According to DFT (r2SCAN), the (031) facet of Sc<sub>5</sub>Ir<sub>2</sub>Ga<sub>5</sub> (space group Immm, orthorhombic) has a work function φ of 3.98 eV.

At the DFT-PBEsol level, the (111) facet of NaIn<sub>2</sub>Ga (space group P4/mmm, tetragonal) shows a work function φ of 3.36 eV.

At the DFT (r2SCAN) level, the (211) facet of Y<sub>3</sub>C<sub>5</sub> (space group P4/mmm, tetragonal) shows a work function φ of 2.87 eV.

At the DFT (r2SCAN) level, the (101) facet of C49 titanium disilicide (space group Cmcm, orthorhombic) shows a work function φ of 4.24 eV. Measurements on TiSi2 (Fddd) find a work function of 3.95 eV.

At the DFT (r2SCAN) level, the (101) facet of TiNiSi-type YPdAl shows a work function φ of 3.06 eV.

According to DFT-PBEsol, the (102) facet of TiCuSiAs (space group P4/nmm, tetragonal) has a work function φ of 4.38 eV.

At the r2SCAN+rVV10 level, the (103) surface of LuWN2 (space group Pnma) shows a work function φ of 4.05 eV.

At the DFT-PBEsol level, the (100) facet of Li<sub>6</sub>Au (space group Cmcm, orthorhombic) shows a work function φ of 2.97 eV.

According to DFT (r2SCAN), the (0001) facet of Y<sub>2</sub>Fe<sub>3</sub>Al (space group R-3m, rhombohedral) has a work function φ of 3.01 eV.

According to DFT (r2SCAN), the (310) facet of antiperovskite Co<sub>3</sub>InN has a work function φ of 4.28 eV.

At the DFT (r2SCAN) level, the (10-11) facet of α-elemental magnesium shows a work function φ of 3.82 eV. Measurements on Mg (P63/mmc) find a work function of 3.67 eV (photoelectric).

At the r2SCAN+rVV10 level, the (112) surface of V3Mn4Al (space group Pmmm) shows a work function φ of 4.65 eV.

At the DFT (r2SCAN) level, the (100) facet of FeAl<sub>6</sub> (space group Cmcm, orthorhombic) (NM calculation) shows a work function φ of 3.97 eV.

At the DFT (r2SCAN) level, the (111) facet of Sc<sub>12</sub>Ni<sub>6</sub>Si (space group Im-3, cubic) shows a work function φ of 3.54 eV.

At the DFT (r2SCAN) level, the (116) facet of Fe<sub>5</sub>Co<sub>6</sub>Al (space group I4/mmm, tetragonal) shows a work function φ of 4.88 eV.

According to DFT (r2SCAN), the (130) facet of Ti<sub>4</sub>N<sub>5</sub> (space group I4/m, tetragonal) has a work function φ of 3.72 eV.

At the DFT (r2SCAN) level, the (201) facet of Sc<sub>4</sub>As<sub>3</sub>S (space group Cmmm, orthorhombic) shows a work function φ of 3.67 eV.

According to DFT (r2SCAN), the (211) facet of CsCl-type RuGa has a work function φ of 4.61 eV.

At the DFT (r2SCAN) level, the (101) surface of Fe2C (space group Pnnm) shows a work function φ of 4.27 eV.

At the DFT (r2SCAN) level, the (100) surface of Mn3CoSi (space group P213) shows a work function φ of 4.13 eV.

According to DFT (r2SCAN), the (100) surface of CaZn11 (space group I41/amd) has a work function φ of 3.76 eV.

At the DFT (r2SCAN) level, the (310) surface of La5IrS4 (space group I4/m) shows a work function φ of 2.52 eV.

According to DFT (r2SCAN), the (110) facet of TmCoGe<sub>2</sub> (space group Cmcm, orthorhombic) (NM calculation) has a work function φ of 3.64 eV.

At the DFT (r2SCAN) level, the (013) facet of Sr<sub>4</sub>Ag<sub>3</sub>Mn<sub>2</sub>O<sub>4</sub>S<sub>4</sub> (space group Ibam, orthorhombic) shows a work function φ of 3.83 eV.

At the DFT (r2SCAN) level, the (100) surface of VFe (space group Fd-3m) shows a work function φ of 4.21 eV.

At the DFT (r2SCAN) level, the (111) facet of MnRh<sub>3</sub> (space group Pm-3m, cubic) shows a work function φ of 4.80 eV.

According to DFT (r2SCAN), the (0001) facet of aluminium diboride (space group P6/mmm, hexagonal) has a work function φ of 4.85 eV.

According to DFT (r2SCAN), the (10-13) facet of Lu<sub>3</sub>Sb<sub>2</sub>Se (space group P-3m1, trigonal) has a work function φ of 3.36 eV.

According to DFT (r2SCAN), the (101) facet of ScTi<sub>2</sub>N<sub>2</sub> (space group C2/m, monoclinic) has a work function φ of 2.82 eV.

At the DFT (r2SCAN) level, the (110) facet of Mn<sub>2</sub>Pd<sub>5</sub>Zn (space group Cmmm, orthorhombic) shows a work function φ of 4.40 eV.

At the DFT (r2SCAN) level, the (100) facet of MoZn<sub>7</sub> (space group Fm-3m, cubic) shows a work function φ of 4.33 eV.

According to DFT (r2SCAN), the (100) facet of TiNb<sub>4</sub>In (space group Cmmm, orthorhombic) has a work function φ of 4.45 eV.